First-principles data

compound, case, method, remark, Bader charge of the attacked Zn [e], Bader charge of the leaving O [e]
amorphous Zn2SiO4, "reaction Zn-O + H2 → Zn-H + H-O of one molecule with one Zn-O bond, at one 3.4 Å bond picked for a low transition state, with the attacked Zn bonded to 3 O, and the leaving O to 1 Si and 1 Zn at angles of 107° and 120° to the bond, before the molecule comes", r2SCAN+rVV10, a learned potential made the glass, 1.31, -1.51